First-principles data

Within r2SCAN+rVV10, RbTl4Cl5 (rubidium thallium chloride) [Immm] (remark: has imaginary modes; without LO-TO splitting) is found to have a top zone-centre optical mode of 156 1/cm.